Simulation summary

According to r2SCAN ΔSCF on r2SCAN+rVV10 geometries, an S atom (in SH; bonded to H, and to 3 Ru of the surface) of the adsorbed product of the step H2S → SH* + H* (H2S dissociates at a bond to H) on O(2×2)/Ru(0001) surface with hcp-site O at 1/4 ML coverage (coverage = 0.99/nm2) (remark: not checked against measurements; the product may have lower forms) has a work-function-corrected S 2p3/2 binding energy shift vs. S with 2 bonded H neighbours in H2S vapour (Φ of the adsorbate-free surface added) of -2.51 eV, an initial-state S 2p3/2 CLS vs S bonded to 2 H in H2S(g), after adding Φ of the adsorbate-free surface of 1.75 eV and a S 2p3/2 binding-energy shift due to final-state effects, relative to sulfur bonded to 2 hydrogen atoms in gaseous H2S, after adding the work function of the surface without adsorbates of -4.26 eV.

At the r2SCAN-D4//ωB97X-D3(BJ) level, the gas-phase ion-pair process e⁻ + Mo(CO)(NO) → Mo(CO)⁺ + NO⁻ + e⁻ (remark: not checked against measurements; a ground state's spin is unsure) shows a thermochemical threshold at 0 K of 9.60 eV.